OsO4 [C2/c], at 1.5 GPa by HSE06+D3 => threshold energy for strong absorption (10 per micrometer) 4.709 eV, power reflection coefficient at 589 nm 12.85 %, n at 589 nm 2.117, extinction coefficient k at 589 nm 0.000, n at 193 nm 1.455, extinction coefficient k at 193 nm 0.845